[PET-MAD-S 1.6 (machine-learned potential)] Ta2TiSi3C6 in P3m1: formation energy from the elements = -0.2 eV atom⁻¹
[DFT-HSE06] palladium silicide in No. 225: formation energy from the elements = -0.7 eV atom⁻¹; vs observed: Pd2Si (P-62m): formation enthalpy -240.2 kJ/mol
[MEAM (force field)] V3Co in Pm-3n, +3% uniaxial strain along [110]: cell volume per atom = 13 Å³/atom
[r2SCANh] BaSBr in Immm: calculated electronic band gap = 3.4 eV
[DFT-r2SCAN] RuPt2AgCu4 in R-3m: electronic DOS in a window of about ±0.2 eV centered on the Fermi energy = 0.495 states/eV per atom, spin polarization near the Fermi level = -55.82 %, maximum spin magnetic moment on a single atom = 1.724 μB
[revTPSS] Ti₂Co₃Al₃ in No. 99: electronic DOS in a window of about ±0.2 eV centered on the Fermi energy = 0.590 states/eV per atom
[DFT-r2SCAN] Ca₂V₃O₈ in No. 12, -0.75% (001) biaxial strain: net magnetic moment μ = 0.2 μB per atom
[CHGNet 0.3.0 (machine-learned potential)] Ir₄Fe in No. 12, at 8 gigapascals: cell volume per atom = 14 Å³/atom
[vdW-DF] NbPt₂ in No. 227: Poisson's ratio (Hill) = 0.304, longitudinal wave velocity of the polycrystalline aggregate = 4.742 km s⁻¹, transverse sound velocity v_t of the polycrystalline aggregate = 2.515 km s⁻¹, elastic Debye temperature θ_D = 322.8 K
[MS-B86bl] Y₃PdZn₂Al₃ in No. 189: formation energy from the elements = -0.7 eV atom⁻¹
[DFT-r2SCAN] YbNiIn₂ in No. 63, -3% strain applied along the [010] axis: uniaxial stress (+ tensile, − compressive) = -2.405 GPa
[rev-vdW-DF2] AgNCO in No. 2: cell volume per atom = 15 Å³/atom
[PET-OMat-S (machine-learned potential)] delta-Pd2Al3 in P-3m1: elastic stiffness coefficient c44 = 60.89 GPa, Poisson's ratio (Hill) = 0.289, longitudinal wave velocity of the polycrystalline aggregate = 5.886 km s⁻¹, transverse sound velocity v_t of the polycrystalline aggregate = 3.208 km s⁻¹, elastic Debye temperature θ_D = 420.5 K
[DFT-PBEsol] RbCuAlF₆ in No. 149: formation energy from the elements = -2.7 eV atom⁻¹
[PBEsol+U+SOC] La6BiSe8 in Fm-3m: electronic DOS in a window of about ±0.4 eV centered on the Fermi energy = 0.549 states/eV per atom
[DFT-PBEsol] Fe9CoPt2 in C2/m: a = 8.185 Å, lattice constant b = 5.764 Å, lattice parameter c = 6.441 Å, crystallographic density D_x = 10.95 g cm⁻³, mean NN distance = 2.453 Å, ∠(a, c) of the conventional cell = 108.2 degrees